- Ag$_5$PtLa$_6$ [Cmmm, orthorhombic], (010) surface plane, terminated by Ag over Ag and 2 La: DFT-r2SCAN Δz of surface Ag (positive away from the slab center) -0.41 Å
- Ta$_2$Cu$_3$Tl$_3$S$_8$ [C2, monoclinic], N on the S site, multiplicity 4, Wyckoff letter c, fractional position 0.17, 1.0, 0.93: r2SCAN+rVV10 with HSE06 band edges (remark: further charges may be stable) ZPL energy for electron capture by the 0 charge state 2.19 eV, relaxation energy for electron capture in charge state 0 0.41 eV, mean phonon energy of the q → q − 1 electron-capture transition with q = 0 27 meV, classical barrier for nonradiative electron capture in the 0 charge state 1.96 eV, emission maximum assuming radiative electron capture by a center of charge 0 1.78 eV, full width at half maximum of the emission band at room temperature for electron capture at charge 0 0.36 eV
- delafossite YCuO2 [R-3m], (11-20) surface, ending in YCuO2 over YCuO2: DFT-r2SCAN Δz of surface Y (positive away from the slab center) -0.18 Å, Δz of surface O (positive away from the slab center) -0.11 Å, Δz of surface Cu (positive away from the slab center) -0.16 Å
- Ba$_2$TeSe$_2$ [I4/mmm, tetragonal], Sb on the Se site: r2SCAN+rVV10 with HSE06 band edges (remark: further charges may be stable) full width at half maximum of the emission band at room temperature for electron capture at charge 0 0.31 eV
- β-Ga$_2$O$_3$, Ca on the Ga site next to F on the O site: DFT-r2SCAN trap level E$_t$ − E$_v$ (+1/0) -0.10 eV
- β-Sn2P2O7 [P-1]: DFT-r2SCAN energy above the ground-state hull 0.0 meV per atom, E$_{coh}$ 5.08 eV atom⁻¹, ρ 3.95 g/cm³, formation energy with SOC -2.055 eV atom⁻¹; vs expt.: Sn2P2O7 (amorphous): density 4.009 g/cm³ (288.6 K)
- CdCsP$_3$O$_9$ [Pnma, orthorhombic], Cs antisite on the Cd site: DFT-HSE06 (remark: further charges may be stable) trap level E$_t$ − E$_v$ (0/-1) 0.67 eV, trap depth E$_c$ − E$_t$ (0/-1) 5.76 eV
- Sr9Cu2Zn4O14 [C2/m], neutral Cu vacancy, Cu-rich: DFT-r2SCAN formation energy without structural relaxation 2.47 eV